{"formula": "Th3Ni2B2C3", "sg": "I4/mmm, no. 139", "xc": "r2SCAN", "elastic shear modulus [GPa]": 84, "Young's modulus (Y) [GPa]": 217}
{"formula": "Sr3Ni2H9", "sg": "P-3m1, no. 164", "xc": "r2SCAN", "cell volume per atom [Å^3/atom]": 11}
{"formula": "BaSm2NiO5", "sg": "Immm, no. 71", "xc": "r2SCAN+U", "remark": "4f moments left out", "magnetic moment [μB per atom]": 0.0}
{"formula": "C15 LaOs2", "sg": "Fd-3m", "xc": "r2SCAN", "volumetric mass density [g/cm³]": 14.98, "E_coh [eV/atom]": 6.70, "total density of states (TDOS) at E_F [per eV per atom]": 1.071}
{"formula": "MgCr2S4", "sg": "Fd-3m", "xc": "HSE06", "computed electronic band gap [eV]": 2.4}
{"formula": "Cu3AsO4", "sg": "P-3m1, no. 164", "xc": "r2SCAN", "computed electronic band gap [eV]": 0.3}
{"formula": "24R-SiC", "sg": "R3m", "xc": "r2SCAN", "elastic shear modulus [GPa]": 203, "Young's modulus (Y) [GPa]": 469, "expt.": "SiC (phase not stated): shear modulus = 190 GPa (typical value); SiC (α, P63mc): Young's modulus = 430 GPa (ceramic, extrapolated to zero porosity)"}
{"formula": "In4GeSb2Te(2 1 1) slab", "sg": "I-42m, no. 121", "xc": "r2SCAN", "E_surf [J m-2]": 0.5}
{"formula": "SrMg(CO3)2", "sg": "R-3, no. 148", "xc": "r2SCAN", "incompressibility [GPa]": 90}
{"formula": "HoMn2Al2C", "sg": "P4/mmm, no. 123", "xc": "r2SCAN", "elastic shear modulus [GPa]": 101.2, "Young's modulus (Y) [GPa]": 244}
{"formula": "Mg2Cr3TiS8(10-11) slab", "sg": "R-3m, no. 166", "xc": "r2SCAN", "E_surf [J m-2]": 0.8}
{"formula": "KFeH4P4O14", "sg": "P-1, no. 2", "xc": "r2SCAN+U+rVV10", "computed E_g (direct) [eV]": 3.25}
{"formula": "RuSi4P4", "sg": "P1, no. 1", "case": "light: lamp, lifetime: 1, gap: HSE06, bands: semilocal, shift: -0.32", "xc": "a photovoltaic cell's simulation (drift-diffusion from r2SCAN+rVV10 and HSE06, with an input set by hand)", "remark": "with an input set by hand", "photovoltaic efficiency η under lamplight [%]": 9.8, "open-circuit voltage under lamp illumination [V]": 0.82, "J_sc/P_in under the lamp [mA/W]": 155, "fill factor (FF) under the lamp [%]": 77}
{"formula": "CaAs2O6", "sg": "P-31m, no. 162", "xc": "AFQMC on cohesion (against r2SCAN)", "AFQMC correction to the cohesive energy [eV/atom]": 0.02}
{"formula": "KMgP", "sg": "P4/nmm", "xc": "HSE06", "computed electronic band gap [eV]": 2.6}
{"formula": "Al(SeH)Se", "sg": "Pca21, no. 29", "xc": "diffusion Monte Carlo on cohesion (with LDA's fixed nodes, against r2SCAN)", "DMC correction to the cohesive energy [eV/atom]": 0.04}